1. non-crystalline In-Ga oxide of metal composition In:Ga = 3:1, In atom (bonded to 6 O; to 5 O without the defect; 2.84 Å from the defect) at interstitial H (charge +1; as a hydroxyl; nearest metals In at 2.7 Å, In at 2.8 Å, In at 2.8 Å, Ga at 3.0 Å and In at 3.2 Å): HSE06 on r²SCAN geometries (remark: such values missed their lab check, which had only other elements; a learned potential made the glass; includes a lasting rearrangement of the glass) ¹¹⁵In quadrupolar coupling constant C_Q 202 MHz
2. polar orthorhombic (Pca21) ZrO2 with Sc on 6.25% of the cation sites and Ta on 6.25% of the cation sites, stress-free, one quasi-random Zr28Sc2Ta2O64 cell: hybrid DFT (HSE06) (remark: not checked against measurements) calculated band-gap energy (counting any defect levels) 5.3 eV
3. bare W(110) slab, inhibitor layer of ethanol (bound by EtOH → C2H5O* + ½ H2), 1.48 nm² supercell: r²SCAN+rVV10 (remark: this method missed its lab check on layers' densities and losses) incremental reaction energy per molecule from 5.4 to 6.1 molecules per nm² -0.81 eV, incremental reaction energy per molecule from 6.1 to 6.7 molecules per nm² -0.85 eV, incremental reaction energy per molecule from 6.7 to 7.4 molecules per nm² -0.17 eV
4. polar orthorhombic (Pca21) Hf0.5Zr0.5O2 with Mg on 6.25% of the cation sites and compensating vacancies on 3.12% of the O sites, (111) film at +2% biaxial strain, one quasi-random Hf15Zr15Mg2O62 cell, single domain, axis 1 the long one and 3 along the polarization as counted from fluorite: DFT-PBEsol (remark: not checked against measurements) piezoelectric coefficient e33 -0.67 C m⁻², piezoelectric coefficient e31 -1.05 C m⁻², piezoelectric coefficient e32 -1.20 C m⁻², piezoelectric coefficient e15 0.00 C m⁻², piezoelectric coefficient e24 0.81 C m⁻²